Computed values

harmonic transition-state theory on r²SCAN+rVV10//rev-vdW-DF2 predicts that BH₂F* → BH₂* + F* on Rh(111) (remark: the same calculation in rev-vdW-DF2 missed its lab check on barriers; the path may rise further; only an estimate, as no saddle converged; the slab's lower magnetic state isn't used) has a log10 of the rate constant of the forward reaction in s⁻¹ at 200 °C of 12.2, a log10 of the rate constant of the forward reaction in s⁻¹ at 300 °C of 12.2, a log10 of the rate constant of the forward reaction in s⁻¹ at 400 °C of 12.2, a 300 °C reverse rate constant per site at unit coverages, log10(k/s⁻¹) of 5.1 and a log10 γ at 300 °C, γ = reaction probability per gas-surface collision of -0.5.
rev-vdW-DF2 gives the solid phase of W₂Cl₁₀ (molecular crystal, space group P-1, 1 formula unit per primitive cell, hypothetical packing copied from the Mo analogue) (remark: the crystal's electronic state is unsure) a mean W-Cl bond length of 2.355 Å, a closest intermolecular Cl···Cl contact of 3.46 Å and a smallest intermolecular W–Cl separation of 4.27 Å.
CCSD(T)//ωB97X-D3(BJ) predicts that the IrCl⁻ + OH channel of dissociative attachment to IrCl(OH) in the gas phase (remark: not checked against measurements; a ground state's spin is unsure) has a 0 K thermochemical threshold energy of 1.87 eV.
r²SCAN predicts that an O atom (of a hydroxyl; neighbours Ga at 1.90 Å (which has 4 O), Ga at 1.98 Å (3 O); H at 1.003 Å; 1.0 Å from the defect) at interstitial H (charge -1; as a hydroxyl; nearest metals Ga at 2.5 Å, Ga at 2.7 Å, In at 2.8 Å, In at 3.0 Å and Ga at 3.2 Å) in amorphous In-Ga-Zn oxide (In:Ga:Zn = 2:3:1) (remark: such values missed their lab check; a learned potential made the glass; it may ionize in a larger cell; metals trap two of the electrons, and in HSE06 such forms are almost never as stable as charge +1; the sign means little, as η is near 1) has an oxygen-17 quadrupolar coupling C_Q of 5.46 MHz and a ηQ of 0.91.
HSE06 ΔSCF on r²SCAN geometries gives a Ga atom (neighbours O at 1.80, 1.86 and 1.97 Å; H at 1.56 Å; nearest metal Zn at 2.78 Å; 1.56 Å from the defect) at interstitial H (charge -1; as H on metal; nearest metals Ga at 1.6 Å, Zn at 2.4 Å, Ga at 3.3 Å, Zn at 3.4 Å and Zn at 3.5 Å) in amorphous InGaZnO4 of low density (4.75 g/cm³) (remark: not checked against measurements; a learned potential made the glass; usually not the lowest form at this charge; without the cell's charged background, about 0.2 eV higher per unit of positive charge) a Ga 2p core-level shift (CLS) from the mean Ga binding energy in the pristine film of -0.45 eV.
r²SCAN with HSE06 band edges predicts that Y_In in wurtzite indium nitride in P6₃mc (remark: this method missed its lab check) has a single stable charge state of the dopant of 0.00 e.
B2GP-PLYP-D3(BJ)//ωB97X-D3(BJ) gives gaseous MoF(NH2) (name: amidofluoromolybdenum) (remark: not checked against measurements) a vertical ionization potential of 8.04 eV and a first adiabatic ionization energy of 7.70 eV.
r²SCAN-D4//PBE0-D3(BJ) predicts that the gas-phase reaction ZnMe(NEt2) → Zn(NEt2) + Me (remark: the same calculation in ωB97M-V missed its lab check) has a ΔH_diss(298 K) of the bond of 297.6 kJ mol⁻¹.
harmonic transition-state theory on RPBE//rev-vdW-DF2 gives SiOC(CH₃)(CHC(CH₃)(O))_ad → acac_ad + Si_ad on iridium (211) (acac: acetylacetonate) (remark: a much lower path may exist; an earlier saddle may be higher; no saddle, and the path may rise further) a log10 of the rate constant of the forward reaction in s⁻¹ at 200 °C of 0.0, a log10 of the rate constant of the forward reaction in s⁻¹ at 300 °C of 2.3, a log10 of the rate constant of the forward reaction in s⁻¹ at 400 °C of 4.0 and a 300 °C reverse rate constant per site at unit coverages, log10(k/s⁻¹) of 0.0.
PW6B95-D3(BJ)//ωB97X-D3(BJ) gives HfCl₄ + AlH₃ → HfHCl₃ + AlH₂Cl (gas-phase ligand exchange) (remark: not checked against measurements) an enthalpy change from reactants to products at 298 K of 36.3 kJ mol⁻¹.
r²SCAN+rVV10 predicts that layered hexagonal (held flat) ZnO with Li on 8.33% of the cation sites and In on 8.33% of the cation sites (stress-free, one quasi-random Zn40Li4In4O48 cell) has an average volume per cation of 22.82 Å^3 and a c/a of 1.301.
ωB97X-D3(BJ) gives the transition state of the gas-phase ligand exchange AlF3 + SiH2Cl2 → AlHF2 + SiHCl2F (singlet path) a forming Si–F bond length of 1.87 Å and a Si–F Mayer bond order (forming bond) of 0.54.
optB88-vdW//r²SCAN+rVV10 predicts that the reaction AlEt3 → C6H14Al* + H* (by C-H scission; AlEt3 = triethylaluminium) on clean Mo(110) (1.12 nm² cell) (remark: not checked against measurements) has an energy of the adsorbed products relative to the separated reactants, with surface annealing of -2.99 eV.
transition-state theory on r²SCAN+rVV10 predicts that the reaction N-H* + Hf(MeCp)2Me(OMe) → N-Hf(MeCp)2Me* + MeOH (Hf(MeCp)2Me(OMe) = methoxo(methyl)bis(methylcyclopentadienyl)hafnium) at a full inhibitor layer of butanal (bound by butanal → C4H8O*; 0.9 per nm²) on NH₂/NH-terminated amorphous Si₃N₄ (4.3 NH₂/nm², 4.3 NH/nm²) (1.16 nm² cell, gas at 10 Pa) (remark: not checked against measurements; its edge-sharing tetrahedra may be unusually reactive; one patch of a glass that a learned potential made; the slab has a lower form; with estimated vibrations) has a common logarithm of the net per-site reaction rate in s⁻¹ at 150 °C, competition from other reactions ignored of -6.2, a common logarithm of the net per-site reaction rate in s⁻¹ at 250 °C, competition from other reactions ignored of -5.9 and a common logarithm of the net per-site reaction rate in s⁻¹ at 350 °C, competition from other reactions ignored of -5.6.
transition-state theory with Eckart tunneling on ωB97M-V//ωB97X-D3(BJ) predicts that the gas-phase reaction TaF₅ + HI → TaF₄I + HF (remark: this method missed its lab check on rates) has a decadic logarithm of the reaction rate constant in cm³ per molecule per second at 100 °C in the high-pressure limit of -18.8, a decadic logarithm of the reaction rate constant in cm³ per molecule per second at 200 °C in the high-pressure limit of -17.6, a decadic logarithm of the reaction rate constant in cm³ per molecule per second at 300 °C in the high-pressure limit of -16.7 and a decadic logarithm of the reaction rate constant in cm³ per molecule per second at 400 °C in the high-pressure limit of -16.1.
RPBE ΔSCF on r²SCAN+rVV10 geometries gives a Se atom (bonded to 2 Ni and 2 Al of the surface) of reacted H2Se (split into Se (on Al and Ni) and 2 × H (on Ni)) on clean (110)-oriented NiAl surface (coverage 1.08 per nm²) (remark: its lab check passed, but had no case like this; its calibration, in a metal, may not carry over; other products may be lower) a Se 3d5/2 core-electron binding energy (CEBE) from EF on a scale anchored to one measured line of 53.94 eV.
DFT-LDA gives tetragonal P42/nmc HfO₂ with Si substituting 9.38% of the cations (stress-free, one quasi-random Hf29Si3O64 cell) (remark: the same calculation in r2SCAN+rVV10 missed its lab check; the tetragonal cell is distorted, and is tetragonal only on average) a mean static k value at fixed strain of 34.1, a smallest principal component of the clamped static dielectric tensor of 18.5, a median principal value of the static relative permittivity tensor, constant strain of 34.8 and a largest principal low-frequency dielectric constant, clamped (fixed strain) of 49.0.
PW6B95-D3(BJ)//ωB97X-D3(BJ) gives the gas-phase oxidative addition CoCp(CO) + CH3CH2I → Co(C2H5)CpI(CO) (remark: the same calculation in ωB97M-V missed its lab check on activation energies; spin-contaminated; backside and radical paths weren't searched) a ΔH‡(298 K) relative to separated reactants on the singlet surface of 71.2 kJ mol⁻¹.
B2GP-PLYP-D3(BJ)//ωB97X-D3(BJ) gives the gas-phase dissociative ionization e⁻ + MnH(CO)5 → Mn(CO)5⁺ + H + 2 e⁻ (remark: not checked against measurements) a 0 K thermochemical threshold energy of 11.03 eV.
r²SCAN with HSE06 band edges predicts that Feᵢ in wurtzite aluminum nitride in P6₃mc (remark: a lower state may be missing; such peaks were too low in GaN) has a peak photon energy emitted if hole capture by the 0 charge state is radiative of 2.52 eV.
r²SCAN molecular dynamics gives the recoil ejection of CuF from the surface of initially bare Cu(111), then modified (added F: 9.1 per nm²) (kick along the outward normal to the group CuF as a whole with ligands that it shared with its neighbours, which has 9 Cu-Cu, 1 Cu-F and 2 F-Cu bonds to the surface and whose Cu lies 1.33 Å below the highest atom, 0.66 nm² cell at 0 K, one trajectory after a recoil of 6.213 eV) (remark: may be off, as the trajectory didn't conserve energy well) a z(138.24 fs) − z(0) for CuF of 3.52 Å and a z(172.67 fs) − z(0) for CuF of 4.03 Å.
ωB97M(2) with measured sublimation enthalpies and rev-vdW-DF2's formation energy of the solid predicts that the reaction PtCl2(CO)2(g) + 2/3 Si3H8(g) → PtSi(s) + SiCl2(g) + 2 CO(g) + 8/3 H2(g) (remark: the same calculation in ωB97M-V missed its lab check) has an enthalpy of reaction at 298 K of -1.36 eV.
harmonic transition-state theory on rev-vdW-DF2 predicts that dissociation of adsorbed MoF₅ into MoF₄* and F* on Si-terminated Mo₃Si(110) (remark: this method missed its lab check on barriers; a bond is so stretched that an adsorbate may be little more than its pieces; further bonds break past the saddle) has a 300 °C reverse rate constant per site at unit coverages, log10(k/s⁻¹) of 3.9.
HSE06 on r²SCAN geometries gives an O atom (bonded to 3 Ga; 3.75 Å from the defect) at an O vacancy holding two H (charge 0; as two H on metals; the missing O was bonded to 2 Ga and 1 Zn; nearest metals Ga at 1.7 Å, Zn at 2.0 Å, Ga at 2.0 Å, Ga at 3.1 Å and In at 3.4 Å) in amorphous 1:3:2 indium-gallium-zinc oxide (remark: such values missed their lab check; a learned potential made the glass) an oxygen-17 quadrupolar coupling C_Q of 6.67 MHz.